Computed values

When an Au-for-Al substitution (Au_Al) in hexagonal Ti2AlC (P63/mmc, #194) is calculated with optB86b-vdW on r2SCAN geometries (remark: not checked against measurements), the Au impurity formation energy, referenced to bulk Au and bulk Al is 0.30 eV.
When a Co-for-O substitution (Co_O) in tetragonal IrO2 (P42/mnm, #136) (chemical-potential range limited by precipitation of the pure elements or by vacancies forming spontaneously, without other compounds as competing phases) is calculated with optB86b-vdW on r2SCAN geometries (remark: not checked against measurements), the heat of solution of bulk cobalt at the Ir-rich limit is 3.63 eV and the heat of solution of bulk cobalt at the O-rich limit is 5.05 eV.
When interstitial In in Mo2C (Pbcn) is calculated with optB86b-vdW on r2SCAN geometries (remark: not checked against measurements), the dissolution energy of In, referenced to bulk In is 7.59 eV.
We ran PBEsol on r2SCAN geometries on a Ca-for-Ta substitution (Ca_Ta) in tetragonal Ta4N5 (I4/m, #87) (chemical-potential range limited by precipitation of the pure elements or by vacancies forming spontaneously, without other compounds as competing phases) (remark: not checked against measurements) and found that its heat of solution of bulk calcium at the Ta-rich limit is 0.96 eV and its heat of solution of bulk calcium at the N-rich limit is -1.88 eV.
We ran optB86b-vdW on r2SCAN geometries on an interstitial Sb atom (Sb_i) in trigonal V2N (P-31m, #162) (remark: not checked against measurements) and found that its dissolution energy of Sb, referenced to bulk Sb is 6.93 eV.
We ran optB86b-vdW on r2SCAN geometries on a La-for-Ti substitution (La_Ti) in cubic TiN (Fm-3m, #225) (remark: not checked against measurements) and found that its La impurity formation energy, referenced to bulk La and bulk Ti is 4.80 eV.
We ran r2SCAN meta-GGA on a Zr-for-Al substitution (Zr_Al) in hexagonal Ta2AlC (P63/mmc, #194) (remark: not checked against measurements) and found that its Zr impurity formation energy, referenced to bulk Zr and bulk Al is 0.82 eV.
We ran RPBE on r2SCAN geometries on a Sb substitutional (Sb_Re) in hexagonal Re (P63/mmc, #194) (remark: not checked against measurements) and found that its dissolution energy of Sb, referenced to bulk Sb is 1.57 eV.
We ran PBEsol on r2SCAN geometries on a Pt-for-Ta substitution (Pt_Ta) in trigonal Ta2N (P-31m, #162) (chemical-potential range limited by precipitation of the pure elements or by vacancies forming spontaneously, without other compounds as competing phases) (remark: not checked against measurements) and found that its heat of solution of bulk platinum at the Ta-rich limit is 2.54 eV and its heat of solution of bulk platinum at the N-rich limit is 0.95 eV.
We ran r2SCAN meta-GGA on a Cu-for-Pd substitution (Cu_Pd) in hexagonal Pd2Si (P-62m, #189) (lowest-energy inequivalent site, rich limits bounded by the elemental phases or spontaneous vacancy formation, competing compounds not considered) (remark: not checked against measurements) and found that its heat of solution of bulk copper at the Pd-rich limit is 0.87 eV and its heat of solution of bulk copper at the Si-rich limit is -0.17 eV.
When an extra W atom in amorphous HfAl2O5 (charge 0, mean over cells' lowest sites) is calculated with HSE06 on r2SCAN geometries (remark: not checked against measurements; a learned potential made the glass; the glass settled further in some cells), the insertion energy relative to an isolated W atom is -2.54 eV.
When a Ge-for-Zr substitution (Ge_Zr) in orthorhombic ZrSi2 (Cmcm, #63) is calculated with optB86b-vdW on r2SCAN geometries (remark: not checked against measurements), the Ge impurity formation energy, referenced to bulk Ge and bulk Zr is 4.23 eV.
We ran r2SCAN meta-GGA on a Cr-for-Si substitution (Cr_Si) in cubic RuSi (Pm-3m, #221) (remark: not checked against measurements) and found that its Cr impurity formation energy, referenced to bulk Cr and bulk Si is 0.56 eV.
We ran r2SCAN meta-GGA on an extra Ta atom in amorphous SiO2 (charge +2, Fermi level at mid-gap, mean over cells' lowest sites) (remark: not checked against measurements; a learned potential made the glass) and found that its dissolution energy relative to bulk Ta is 4.50 eV and its insertion energy relative to an isolated Ta atom is -3.42 eV.
When one H2 molecule in Ta3N5 (amorphous) (at the minimum-energy site of one simulation cell, centre 2.31 Å from the closest atom of the guest-free glass, closest contact H···N = 2.12 Å) is calculated with r2SCAN+rVV10 (remark: not checked against measurements; a learned potential made the glass; for the intact gas, which may also react with the glass), the solution energy (relative to the free gas, negative if bound) is 0.30 eV and the zero-point energy (ZPE) contribution to the energy of solution is 0.16 eV.
We ran r2SCAN meta-GGA on Hf on Ru's site in RuAl (Pm-3m) (remark: not checked against measurements) and found that its Hf impurity formation energy, referenced to bulk Hf and bulk Ru is 0.24 eV.
When an excess K atom in non-crystalline Ru50Ti50 (largest-void insertion with ionic relaxation, mean of the per-site values) is calculated with r2SCAN meta-GGA (remark: not checked against measurements; a learned potential made the glass; the glass settled further at some sites), the dissolution energy relative to bulk K is 4.19 eV and the dissolution energy at the saddle point of the lowest-barrier hop, relative to bulk K is 5.23 eV.
We ran r2SCAN meta-GGA on an excess V atom in non-crystalline Ir45Ta55 (largest-void insertion with ionic relaxation, mean of the per-site values) (remark: not checked against measurements; a learned potential made the glass) and found that its dissolution energy relative to bulk V is 0.10 eV and its dissolution energy at the saddle point of the lowest-barrier hop, relative to bulk V is 1.41 eV.
When a Ta-for-Nb substitution (Ta_Nb) in hexagonal NbSi2 (P6222, #180) (chemical-potential range limited by precipitation of the pure elements or by vacancies forming spontaneously, without other compounds as competing phases) is calculated with optB86b-vdW on r2SCAN geometries (remark: not checked against measurements), the heat of solution of bulk tantalum at the Nb-rich limit is 0.22 eV and the heat of solution of bulk tantalum at the Si-rich limit is -1.37 eV.
When a Bi-for-Si substitution (Bi_Si) in tetragonal WSi2 (I4/mmm, #139) (chemical-potential range limited by precipitation of the pure elements or by vacancies forming spontaneously, without other compounds as competing phases) is calculated with RPBE on r2SCAN geometries (remark: not checked against measurements; may not be converged with the cell's size), the heat of solution of bulk bismuth at the W-rich limit is 4.08 eV and the heat of solution of bulk bismuth at the Si-rich limit is 4.54 eV.
When Cl at a vacancy trap on the Si sublattice of orthorhombic RhSi (Pnma, #62) (Cl adjacent to 6 Rh and 2 Si, including the cost of creating the vacancy, HCl as Cl source with H2 as by-product, elemental reservoir for the removed Si) is calculated with PBEsol on rescaled r2SCAN geometries (remark: not checked against measurements), the solution energy without ZPE correction is 4.07 eV and the solution energy including r2SCAN zero-point energy is 4.06 eV.
When one H2O molecule in Na2Si2O5 (amorphous) (at the minimum-energy site of one simulation cell, centre 1.88 Å from the closest atom of the guest-free glass, closest contact H···O = 1.55 Å) is calculated with r2SCAN on r2SCAN+rVV10 geometries (remark: not checked against measurements; a learned potential made the glass; bonds of the glass change; for the intact gas, which may also react with the glass), the solution energy (relative to the free gas, negative if bound) is -1.14 eV.
When an excess Ir atom in non-crystalline Si4O5N2 (q = -1, E_F = E_g/2 above the VBM, average of the lowest-energy sites of all cells) is calculated with r2SCAN meta-GGA (remark: not checked against measurements; a learned potential made the glass), the dissolution energy relative to bulk Ir is 2.82 eV and the insertion energy relative to an isolated Ir atom is -4.28 eV.
When an excess Si atom in non-crystalline Cu50Zr50 (largest-void insertion with ionic relaxation, mean of the per-site values) is calculated with RPBE on r2SCAN geometries (remark: not checked against measurements; a learned potential made the glass), the dissolution energy relative to bulk Si is -1.09 eV and the dissolution energy at the saddle point of the lowest-barrier hop, relative to bulk Si is -0.26 eV.